Calculated properties

- beta-MgMoO<sub>4</sub> (C2/m), Nb dopant on a Mo site, lattice site 4i, frac. coords [0.27, 0, 0.91]: DFT-HSE06 (0/-) thermodynamic transition level above the valence band edge 1.47 eV, (0/-) thermodynamic transition level below the conduction band edge 3.72 eV
- monoclinic HfO2 (P21/c), S on O's site next to Sn on Hf's site: DFT-r2SCAN (remark: a level of S_O–Sn_Hf may be missing) (4+/2+) thermodynamic transition level above the valence band edge 0.73 eV, (2+/0) thermodynamic transition level above the valence band edge 1.02 eV, (0/2-) thermodynamic transition level above the valence band edge 3.84 eV
- Cs2LiAl3F12 (R-3m), Al on Li's site: DD-RSH-CAM (remark: further charges may be stable) (2+/0) thermodynamic transition level above the valence band edge 11.25 eV, (2+/0) thermodynamic transition level below the conduction band edge 2.78 eV
- Mg2VN3 (Cmc21), V on Mg's site: DFT-HSE06 (3+/2+) thermodynamic transition level above the valence band edge 0.84 eV, (3+/2+) thermodynamic transition level below the conduction band edge 2.22 eV, (2+/+) thermodynamic transition level above the valence band edge 1.43 eV, (2+/+) thermodynamic transition level below the conduction band edge 1.62 eV, (+/0) thermodynamic transition level above the valence band edge 2.58 eV, (+/0) thermodynamic transition level below the conduction band edge 0.47 eV
- Ca<sub>3</sub>SbBO<sub>3</sub> (P6<sub>3</sub>/mmc), Li dopant on a Ca site, 4f site at (1/3, 2/3, 0.61): r2SCAN with HSE06 band edges (remark: further charges may be stable) (0/-) thermodynamic transition level above the valence band edge 0.86 eV, (0/-) thermodynamic transition level below the conduction band edge 2.03 eV
- InAl<sub>2</sub>As<sub>3</sub> (Cc), Mg dopant on an Al site, 4a site at (0.0, 0.25, 0.5): r2SCAN+rVV10 with HSE06 band edges (0/-) thermodynamic transition level above the valence band edge 0.04 eV, (0/-) thermodynamic transition level below the conduction band edge 1.99 eV
- Zn<sub>3</sub>TeS<sub>2</sub> (Cc), F dopant on a Te site: DFT-HSE06 (+/-) thermodynamic transition level above the valence band edge 1.95 eV, (+/-) thermodynamic transition level below the conduction band edge 0.63 eV
- ordered Ba<sub>0.5</sub>Sr<sub>0.5</sub>ZnOSe (P3m1), H interstitial: r2SCAN with HSE06 band edges (+/-) thermodynamic transition level above the valence band edge 2.46 eV, (+/-) thermodynamic transition level below the conduction band edge 0.68 eV